NbRu3, (0001) film, about 9 Å thick, with Pt for the outermost Ru by mTASK -> work function Φ 4.70 eV
CrTaC2 in P4/mmm, (110) slab, 10.8 Å thick layer by PBEsol+DMFT -> maximum dynamically screened moment of a d shell in the paramagnetic state 1.520 μ_B, largest instantaneous d-electron local moment 2.360 μ_B
La2Rh3PdSn2 in P3m1, Al substituting for Sn (next to 3 Pd and 3 Rh), 1 in 8 by LAK (remark: doubtful: it includes the strain energy of another functional's geometry) -> energy of substitution -0.18 eV
Hf2VS4Se2 in C2/m, free-standing 2D crystal, 2-layer slab by rVV10 -> net magnetic moment μ 0.12 μB/atom
LaPtGa2 in Cmcm by DFT-PBEsol -> θ_D from the mean sound velocity 229.2 K
VAu3 in P63/mmc, (0001) surface, 9.2 Å film by MS1 (remark: not the ground state; doubtful: it includes the strain energy of another functional's geometry) -> specific surface energy 1.08 J/m²
Hf2PSe in R3m, (11-20) slab, 7.2 Å thick layer by vdW-DF3-opt2 -> work function Φ 4.20 eV
Ba2AlTe4 in P2_1/m, neutral missing Ba atom (v(Ba)) (9-fold site), simulation box of 28 atoms by rMS-RPBEl (remark: doubtful) -> near-Fermi-level density of states (DOS, window half-width ≈ 0.4 eV) 0.036 states/eV per atom
RbMgSbBr6 in P312, (11-20) slab, 10.6 Å thick layer by DFT-HSE06 -> nearest-neighbor distance averaged over all atoms 2.684 angstrom, film thickness (nucleus to nucleus) 10.71 angstrom, closest atom–atom distance 2.447 angstrom
MoSSe in Pnnm, free-standing 2D crystal, 2-layer slab by r²SCAN+rVV10 -> EA 4.07 eV
Sc2Cu2Bi in P4/mbm, (101) slab, 10.0 Å thick layer by MACE-MPA-0 (machine-learned potential) -> specific surface energy 1.03 J/m²
Ni5AsTeSe in Cmcm by r²SCAN+D3(BJ) -> V/N 15.1 Å^3/atom
GdPd2O4 in I4_1/a, neutral missing Gd atom (v(Gd)), 28-atom host supercell, chemical potentials taken from the elemental phases by DFT-r2SCAN -> energy of formation 12.55 eV
NbCrGaC in P6_3mc, (11-20) slab, 7.5 Å thick layer by DFT-PBEsol -> near-Fermi-level density of states (DOS, window half-width ≈ 0.2 eV) 0.693 states/eV per atom, near-E_F spin polarization 0.62 %, maximum site-projected spin moment 1.191 μ_B
ZrCoZn4 in Pmma by DFT-r2SCAN -> cell length a 6.781 angstrom, length of lattice vector b 4.047 angstrom, cell length c 6.477 angstrom
VNi5 in C2/m, (110) slab, 6.3 Å thick layer by DFT-r2SCAN -> near-Fermi-level density of states (DOS, window half-width ≈ 0.2 eV) 1.048 states/eV per atom
Fe2Co3Ge in P-3m1 by r²SCAN+rVV10 (remark: doubtful) -> near-Fermi-level density of states (DOS, window half-width ≈ 0.4 eV) 0.354 states/eV per atom, near-E_F spin polarization -16.28 %
ScAgZrSe4 in Imma, N-on-Se substitution (N(Se)) (next to 1 Ag, 2 Sc and 1 Zr), 1 in every 32 substituted by DFT-HSE06 -> calculated ε(lowest unoccupied) − ε(highest occupied) 0.000 eV
TaNiSi in Pnma, neutral Si on the Ni site (Si(Ni)), simulation box of 24 atoms by r²SCAN-L -> near-Fermi-level density of states (DOS, window half-width ≈ 0.4 eV) 0.427 states/eV per atom
Sc3Co2Si4 in C2/m by MACE-MPA-0 (machine-learned potential) -> enthalpy of formation -0.80 eV/atom
Cd2HgSe2Te in Cm, neutral Te vacancy, 36-atom cell, from the pure elements by DFT-HSE06 -> energy of formation 1.99 eV
CdHg2Te3 in Cc, (010) slab, 13.8 Å thick layer by DFT-HSE06 (remark: doubtful: it includes the strain energy of another functional's geometry) -> specific surface energy 0.18 J/m²
Li2HgHF6 in C2/m, (100) surface, 5.6 Å film by DFT-HSE06 -> work function Φ 8.33 eV
Li4ZnN2 in C2/m by DD-r²SCANH -> E_onset (α = 10 μm⁻¹) 3.833 eV, power reflection coefficient at 589 nm 16.18 %, real part of the complex refractive index at 589 nm 2.346, k at 589 nm 0.000, real part of the complex refractive index at 193 nm 2.353, k at 193 nm 1.146
PdSe6Br2 in P-1, neutral Br vacancy, 27-atom cell by DFT (LDA) (remark: doubtful) -> calculated largest E_g near the Fermi energy 0.341 eV
orthorhombic Cu2GeSe3 in Imm2, Au-on-Ge substitution (Au(Ge)), 1 in every 5 substituted by DFT-r2SCAN -> cell length a 3.948 angstrom, length of lattice vector b 11.73 angstrom, cell length c 5.590 angstrom, mean dopant-site bond length (CN = 4) 2.549 angstrom, per-atom volume change ΔV/V_0 -0.009 %
WIr3Co2, film, in (110) orientation,, ≈8-Å-thick layer, indices in the ordered crystal's lattice basis by PBEsol+DMFT -> maximum dynamically screened moment of a d shell in the paramagnetic state 1.145 μ_B, largest instantaneous d-electron local moment 1.744 μ_B, m*/m_band 1.678
NdSBr in P2_1/c, (010) slab, 7.0 Å thick layer by DFT-PBEsol -> net magnetic moment μ 1.00 μB/atom
MgSc2Au4In in R-3m, (11-20) slab, 9.4 Å thick layer by AM05 -> work function Φ 3.70 eV
CdIn4As4Se in R3m by DFT-PBEsol -> G_VRH 23.84 GPa, Young's modulus E in the Hill approximation 62.44 GPa, stiffness matrix element C11 92.17 GPa, stiffness matrix element C12 38.85 GPa, stiffness matrix element C13 32.87 GPa, stiffness matrix element C33 98.40 GPa
Cd2ZnS3 in Pmn2_1 by r²SCAN+D4 -> enthalpy of formation -0.90 eV/atom
CaLaNi4In2 in Pmm2, neutral Ca vacancy, 32-atom cell, from the pure elements by DFT-HSE06 (remark: doubtful: it includes the strain energy of another functional's geometry) -> energy of formation 2.73 eV